| crystal | space group | system | theory | remark | result |
|---|---|---|---|---|---|
| argutite (GeO₂) | - | vanadium at an interstitial site, lowest-energy state along the hop path | PBEsol | not checked against measurements | relaxation volume (charge +3, Fermi level at the valence band top) 19.9 Å³; relaxation volume (charge +3, Fermi level at the conduction band bottom) 44.6 Å³ |
| monoclinic HfO₂ | - | Ca–vacancy complex (Ca_Hf–V_O), most stable configuration of each charge state | HSE06 | not checked against measurements | relaxation volume (charge 0) 5.3 Å³; slope of the formation energy with tensile biaxial strain in the (001) plane (charge 0) -95 meV/%; slope of the formation energy with tensile strain under uniaxial stress along [100] (charge 0) -38 meV/% |
| CaF2-type CoSi₂ | - | Y incorporated on the Co sublattice (Y_Co) | PBEsol | not checked against measurements | relaxation volume 21.1 Å³; slope of the formation energy with tensile biaxial strain in the (001) plane (minimum over orientations) -256 meV/%; slope of the formation energy with tensile biaxial strain in the (001) plane (maximum over orientations) -167 meV/%; slope of the formation energy with tensile strain under uniaxial stress along [100] (minimum over orientations) -82 meV/%; slope of the formation energy with tensile strain under uniaxial stress along [100] (maximum over orientations) -27 meV/% |
| diamond cubic Si | - | B–Se complex (B_Si–Se_Si), most stable configuration of each charge state | HSE06 | - | relaxation volume (charge +1, Fermi level at the valence band top) -11.3 Å³; relaxation volume (charge +1, Fermi level at the conduction band bottom) -14.1 Å³; slope of the formation energy with tensile biaxial strain in the (001) plane (charge +1, Fermi level at the valence band top) 87 meV/%; slope of the formation energy with tensile strain under uniaxial stress along [110] (charge +1, Fermi level at the valence band top, minimum over orientations) 30 meV/%; slope of the formation energy with tensile strain under uniaxial stress along [110] (charge +1, Fermi level at the valence band top, maximum over orientations) 51 meV/% |
| α-quartz SiO2 | P3221 | S on O's site next to a vacancy of Si, in its lowest form at each charge | r2SCAN | depends on the cell's size; not checked against measurements | relaxation volume (charge -2, Fermi level at the valence band top) 2.3 Å³; relaxation volume (charge -2, Fermi level at the conduction band bottom) -27.6 Å³; slope of the formation energy with tensile biaxial strain in the (001) plane (charge -2, Fermi level at the valence band top) -55 meV/%; slope of the formation energy with tensile strain under uniaxial stress along [100] (charge -2, Fermi level at the valence band top, minimum over orientations) -46 meV/%; slope of the formation energy with tensile strain under uniaxial stress along [100] (charge -2, Fermi level at the valence band top, maximum over orientations) -8 meV/% |
| 4H-SiC | P6₃mc | P–Ti complex (P_Si–Ti_Si), most stable configuration of each charge state | DD-r²SCAN | not checked against measurements | relaxation volume (charge 0) 4.6 Å³; slope of the formation energy with tensile biaxial strain in the (001) plane (charge 0) -182 meV/%; slope of the formation energy with tensile strain under uniaxial stress along [100] (charge 0, minimum over orientations) -106 meV/%; slope of the formation energy with tensile strain under uniaxial stress along [100] (charge 0, maximum over orientations) -50 meV/% |
| zincblende GaAs | F4̄3m | Te–vacancy complex (Te_As–V_Ga), most stable configuration of each charge state | HSE06 | - | relaxation volume (charge -1, Fermi level at the valence band top) -3.8 Å³; relaxation volume (charge -1, Fermi level at the conduction band bottom) -22.6 Å³; slope of the formation energy with tensile biaxial strain in the (001) plane (charge -1, Fermi level at the valence band top, minimum over orientations) 12 meV/%; slope of the formation energy with tensile biaxial strain in the (001) plane (charge -1, Fermi level at the valence band top, maximum over orientations) 24 meV/%; slope of the formation energy with tensile strain under uniaxial stress along [110] (charge -1, Fermi level at the valence band top, minimum over orientations) -15 meV/%; slope of the formation energy with tensile strain under uniaxial stress along [110] (charge -1, Fermi level at the valence band top, maximum over orientations) 26 meV/% |
| zircon-type HfSiO₄ | - | N–Ti complex (N_O–Ti_Hf), most stable configuration of each charge state | DD-r²SCAN | not checked against measurements | relaxation volume (charge -1, Fermi level at the valence band top) -2.6 Å³; relaxation volume (charge -1, Fermi level at the conduction band bottom) -6.5 Å³; slope of the formation energy with tensile biaxial strain in the (001) plane (charge -1, Fermi level at the valence band top) 106 meV/%; slope of the formation energy with tensile strain under uniaxial stress along [100] (charge -1, Fermi level at the valence band top, minimum over orientations) 45 meV/%; slope of the formation energy with tensile strain under uniaxial stress along [100] (charge -1, Fermi level at the valence band top, maximum over orientations) 55 meV/% |